First-principles data

[PET-OMAD-S (machine-learned potential)] Co₂AgS₄ (I4₁/amd, no. 141), selenium dopant on a sulfur site, 1 in every 16 substituted: substitution energy = 0.29 eV
[DFT-LDA] Zr₅Pb₃ (P6₃/mcm, no. 193), magnesium dopant on a lead site, 1 in every 12 substituted (remark: doubtful: it includes the strain energy of another functional's geometry): substitution energy = 1.46 eV
[PET-MAD-S 1.6 (machine-learned potential)] MgAg6Bi (P-6m2), Cd substituting for Ag (site 2 of 2), 1 in 18: substitution energy = -0.08 eV
[HSE06 hybrid DFT] LaFeSn₃ (I4mm, no. 107), nickel dopant on an iron site, 1 in every 5 substituted: substitution energy = -2.52 eV
[r2SCAN meta-GGA] MoAl₅ (R-3c, no. 167), gallium dopant on an aluminum site (next to 9 Al and 3 Mo), 1 in every 40 substituted: substitution energy = 0.36 eV
[MACE-MPA-0 (machine-learned potential)] Hf₅Te₄ (I4/m, no. 87), iodine dopant on a tellurium site, 1 in every 12 substituted: substitution energy = 1.11 eV
[r2SCAN meta-GGA] rock-salt tin selenide, titanium dopant on a tin site, 1 in every 16 substituted: substitution energy = -0.56 eV
[HSE06 hybrid DFT] LiLaPtSn (F-43m, no. 216), gold dopant on a platinum site, 1 in every 8 substituted (remark: doubtful: it includes the strain energy of another functional's geometry): substitution energy = 1.45 eV
[rVV10] WMoSeTe₃ (P3m1, no. 156), bismuth dopant on a molybdenum site (site 1 of 2), 1 in every 6 substituted: substitution energy = 3.41 eV
[r2SCAN meta-GGA] FeRhCo₂N (P2/m, no. 10), oxygen dopant on a nitrogen site, 1 in every 6 substituted: substitution energy = -0.95 eV
[HSE06 hybrid DFT] C15 NbCo2 (Fd-3m), Be substituting for Co, 1 in 16 (remark: doubtful: it includes the strain energy of another functional's geometry): substitution energy = -1.60 eV
[r²SCAN+rVV10] SrCaPb (Pnma, no. 62), indium dopant on a lead site, 1 in every 8 substituted (remark: doubtful: it includes the strain energy of another functional's geometry): substitution energy = 1.14 eV
[HSE06 hybrid DFT] LaAuS2 (C2/m), Pr substituting for La, 1 in 9 (remark: doubtful: it includes the strain energy of another functional's geometry): substitution energy = 0.41 eV
[LAK] chalcopyrite cadmium silicon arsenide, bismuth dopant on a cadmium site, 1 in every 8 substituted (remark: doubtful: it includes the strain energy of another functional's geometry): substitution energy = 2.49 eV
[HSE06 hybrid DFT] BaCuSi (P2₁3, no. 198), strontium dopant on a barium site, 1 in every 8 substituted: substitution energy = 0.05 eV
[SevenNet-0 (machine-learned potential)] Al₂NP (P-4m2, no. 115), oxygen dopant on a nitrogen site, 1 in every 8 substituted: substitution energy = -2.11 eV
[r2SCAN meta-GGA] TiAu₉ (C2/m, no. 12), cadmium dopant on a gold site (site 2 of 5), 1 in every 27 substituted: substitution energy = -0.50 eV
[GGA-PBEsol] Cu2ZnGeTe4 (I-4), Fe substituting for Ge, 1 in 4: substitution energy = 0.79 eV
[r2SCAN meta-GGA] La₅Rh₂Bi (Fmmm, no. 69), antimony dopant on a bismuth site, 1 in every 4 substituted: substitution energy = -0.49 eV
[SCAN+rVV10] powellite (calcium molybdate), titanium dopant on a molybdenum site, 1 in every 8 substituted (remark: doubtful: it includes the strain energy of another functional's geometry): substitution energy = 2.14 eV
[PET-OMat-S (machine-learned potential)] CaMgTi₂O₆ (R3, no. 146), gallium dopant on a magnesium site, 1 in every 4 substituted: substitution energy = 2.71 eV
[r²SCAN+SOC] La₅Sn₃I (P6₃/mcm, no. 193), tellurium dopant on an iodine site, 1 in every 4 substituted (remark: doubtful: it includes the strain energy of another functional's geometry): substitution energy = -0.53 eV
[r2SCAN meta-GGA] hexagonal beta-CuCNS, palladium dopant on a copper site, 1 in every 8 substituted: substitution energy = 1.12 eV
[GGA-PBEsol] V₃Pd₅ (Cmmm, no. 65), titanium dopant on a vanadium site (next to 8 Pd and 4 V), 1 in every 12 substituted: substitution energy = -0.52 eV